Calculated properties

DD-RSH-CAM predicts that the point defect Taᵢ in wurtzite gallium mononitride (P6₃mc, hexagonal) (remark: a lower state may be missing; spin-orbit coupling matters here, and is left out; less sure for a partly filled d or f shell; an unsure finite-size correction; the guest may have taken a host atom's site; this method missed its lab check) has a transition level ε(3+/5+) measured from the VBM of 1.20 eV and a transition level ε(3+/5+) measured down from the CBM of 2.43 eV. PBEsol on r²SCAN geometries gives an interstitial In impurity in hydrogenated silicon carbonitride dielectric (amorphous SiCN:H, [H] = 39 at.%) (mean over the most stable site of each cell) (remark: not checked against measurements; the glass is a bond-switching model; inside a band) a transition level ε(1+/3+) measured from the VBM of -0.66 eV. r2SCAN gives O at an interstitial site in amorphous In-Zn oxide (In:Zn = 2:1 at. ratio) (at a site where it rests at charge 0 as a peroxide ion, with O bonded to In at 2.18 Å, In at 2.28 Å, In at 2.38 Å, In at 2.59 Å, and O bonded to In at 2.23 Å, In at 2.33 Å, In at 2.49 Å) (remark: a learned potential made the glass; not checked against measurements, and a related check on crystals missed; one site in one model) a transition level ε(2-/0) measured from the VBM of 0.26 eV. HISS predicts that the point defect Mn(Si) in zinc-blende Si₀.₅Ge₀.₅ (ordered alloy, total magnetic moment 2 μB for q = +1 and 3 μB for q = 0) (remark: may be a broken-symmetry spin state; this method missed its lab check) has a transition level ε(0/1+) measured from the VBM of 0.19 eV and a transition level ε(0/1+) measured down from the CBM of 1.16 eV. r²SCAN+rVV10 on r²SCAN geometries gives interstitially incorporated Pb in amorphous SiO₂ (mean over the most stable site of each cell) (remark: not checked against measurements; a learned potential made the glass) a transition level ε(1+/2+) measured from the VBM of 2.62 eV and a transition level ε(0/1+) measured from the VBM of 4.03 eV. dielectric-dependent range-separated hybrid r²SCAN predicts that substitutional defect Pd_Mo in an unsupported 2H-MoTe₂ sheet one monolayer thick (remark: such values missed their lab check) has a transition level ε(1-/0) measured from the VBM of 1.23 eV, a transition level ε(1-/0) measured down from the CBM of 0.67 eV and a vacuum-aligned ε(0/-1) of -4.17 eV. HISS predicts that In on Si's site next to a vacancy of Si in diamond cubic Si (Fd-3m) (net spin 2 μB at charge -1 and 1 μB at charge -2) (remark: it has rearranged away from the named sites; the spin is unsure; this method missed its lab check) has a transition level ε(2-/1-) measured from the VBM of 1.36 eV and a transition level ε(2-/1-) measured down from the CBM of 0.06 eV. HSE06 gives Mg on Si's site in beta-Si3N4 (P63/m) (remark: the host's gap may be too narrow) a transition level ε(2-/1-) measured from the VBM of 1.41 eV and a transition level ε(2-/1-) measured down from the CBM of 4.36 eV. G0W0 from r²SCAN + r²SCAN relaxation energies predicts that the point defect Ru(In) in ordered In₀.₁₂₅Al₀.₈₇₅N (Cm, monoclinic) (ordered alloy) (remark: less sure for a partly filled d or f shell; the host's gap may be too narrow; not converged with the cell's size; not checked against measurements) has a transition level ε(1+/2+) measured from the VBM of 1.24 eV and a transition level ε(0/1+) measured from the VBM of 3.13 eV. DD-r²SCAN gives the B(Al)–Ge(Al) pair in wurtzite aluminium nitride (charge-state-specific ground-state geometry) (remark: its two charges lie on unlike sites or axes; not checked against measurements) a transition level ε(1-/1+) measured from the VBM of 5.10 eV, a shift per unit pressure of the (+1/-1) defect level measured from the valence band edge, ET − EV of 40 meV/GPa and a pressure coefficient of the energy separation from the (+1/-1) level up to the CBM of 3 meV/GPa. HSE06 gives F on Se's site in cristobalite-like GeSe2 (I-42d) (remark: a charge may not be stable; the host's gap may be too narrow; this method missed its lab check) a transition level ε(0/1+) measured from the VBM of 1.02 eV, a transition level ε(0/1+) measured down from the CBM of 1.47 eV, a transition level ε(1-/0) measured from the VBM of 1.25 eV and a transition level ε(1-/0) measured down from the CBM of 1.23 eV. HSE06 predicts that the point defect Ge(As) in zinc-blende aluminium arsenide (F4̄3m, cubic) (remark: not checked against measurements) has a transition level ε(1-/0) measured from the VBM of 0.45 eV and a transition level ε(1-/0) measured down from the CBM of 1.64 eV. HSE06 gives the point defect Br(Te) in trigonal tellurium (P3₁21, trigonal) (remark: an unsure finite-size correction; spin-orbit coupling matters here, and is left out; a charge may not be stable; this method missed its lab check) a transition level ε(0/1+) measured from the VBM of 0.48 eV, a transition level ε(0/1+) measured down from the CBM of 0.24 eV, a transition level ε(1-/0) measured from the VBM of 0.57 eV and a transition level ε(1-/0) measured down from the CBM of 0.16 eV. r2SCAN predicts that the V(Ga)–Hᵢ pair in 3C-gallium monophosphide (charge-state-specific ground-state geometry) (remark: not checked against measurements) has a transition level ε(1-/0) measured from the VBM of 0.32 eV, a shift per unit pressure of the (0/-1) defect level measured from the valence band edge, ET − EV of -14 meV/GPa and a pressure coefficient of the energy separation from the (0/-1) level up to the CBM of -5 meV/GPa. DD-RSH-CAM gives the point defect Ru(Pb) in tetragonal lead(II) titanate (remark: less sure for a partly filled d or f shell) a transition level ε(1+/4+) measured from the VBM of 0.63 eV, a transition level ε(1+/4+) measured down from the CBM of 3.25 eV, a transition level ε(0/1+) measured from the VBM of 1.85 eV, a transition level ε(0/1+) measured down from the CBM of 2.03 eV, a transition level ε(1-/0) measured from the VBM of 2.46 eV and a transition level ε(1-/0) measured down from the CBM of 1.42 eV. r2SCAN predicts that a single Mg impurity atom in densified SiO₂ glass (mean over the most stable site of each cell) (remark: not checked against measurements; the glass is a bond-switching model) has a transition level ε(0/2+) measured from the VBM of 3.67 eV. r2SCAN predicts that the N_O defect in a-In-Ga-Zn-O with a cation ratio of In:Ga:Zn = 2:1:2 (first shell of the O site before the defect is introduced: Zn at 1.98 Å, In at 2.08 and 2.09 Å) (remark: a learned potential made the glass; not checked against measurements, and a related check on crystals missed; one site in one model) has a transition level ε(1-/1+) measured from the VBM of 0.57 eV. rev-vdW-DF2 predicts that substitutional defect Si_Mo in an unsupported 2H-MoSe₂ sheet one monolayer thick (remark: such values missed their lab check) has a transition level ε(2-/1-) measured from the VBM of 1.62 eV, a transition level ε(2-/1-) measured down from the CBM of -0.12 eV and a vacuum-aligned ε(-1/-2) of -3.92 eV. r2SCAN predicts that the N_O defect in a-In-Ga-Zn-O with a cation ratio of In:Ga:Zn = 2:2:1 (first shell of the O site before the defect is introduced: Ga at 1.79 Å, In at 2.10 and 2.12 Å) (remark: a learned potential made the glass; not checked against measurements, and a related check on crystals missed; one site in one model) has a transition level ε(1-/1+) measured from the VBM of 0.73 eV. G0W0 from r²SCAN + r²SCAN relaxation energies predicts that interstitial Fe in Si2ON2 (Cmc21) (remark: a lower state may be missing; less sure for a partly filled d or f shell; the host's gap may be too narrow; not converged with the cell's size; not checked against measurements) has a transition level ε(2-/1-) measured from the VBM of 6.13 eV. dielectric-dependent range-separated hybrid r²SCAN predicts that Cl on Se's site in free-standing monolayer SnSe (puckered) (remark: the defect holds the carrier little better than the perfect sheet does; the same atoms are lower as another defect; a charge is only barely stable; such values missed their lab check) has a transition level ε(2-/1-) measured from the VBM of 2.01 eV, a transition level ε(2-/1-) measured down from the CBM of 0.18 eV and a vacuum-aligned ε(-1/-2) of -3.07 eV. r2SCAN gives the C(O)–Hᵢ pair in ordered Hf₀.₅Zr₀.₅O₂ (Pc, monoclinic) (atomically ordered alloy, global-minimum geometry for each charge state q) (remark: its two charges lie on unlike sites or axes; not checked against measurements) a transition level ε(1-/1+) measured from the VBM of 2.11 eV, a shift per unit pressure of the (+1/-1) defect level measured from the valence band edge, ET − EV of 2 meV/GPa and a pressure coefficient of the energy separation from the (+1/-1) level up to the CBM of 11 meV/GPa. r²SCAN+rVV10 on r²SCAN geometries predicts that an interstitial Cu impurity in hydrogenated silicon carbonitride dielectric (amorphous SiCN:H, [H] = 21 at.%) (mean over the most stable site of each cell) (remark: not checked against measurements; the glass is a bond-switching model; the guest binds to a flaw of the glass in some cells; charge or spin leaves the guest in some cells) has a transition level ε(1-/0) measured from the VBM of 1.67 eV. DD-r²SCAN predicts that the point defect Cu(C) in cubic diamond (carbon) (total magnetic moment 2 μB for q = +1 and 3 μB for q = 0) (remark: the spin is unsure) has a transition level ε(0/1+) measured from the VBM of 0.92 eV and a transition level ε(0/1+) measured down from the CBM of 4.67 eV.